Calculated properties

CCSD(T)//ωB97X-D3(BJ) predicts that the NbF + F⁺ + 2e⁻ channel in the electron ionization of gas-phase NbF2 (remark: not checked against measurements) has a thermochemical threshold energy at 0 K of 24.04 eV. ωB97M-V with measured sublimation enthalpies predicts that the reaction Ru(C6H6)(tmm)(g) + 2 N2H4(g) → Ru(s) + C6H6(g) + 4 HCN(g) + 5 H2(g) (tmm: trimethylenemethane) (remark: this method missed its lab check) has a reaction enthalpy at 298 K of 1.35 eV.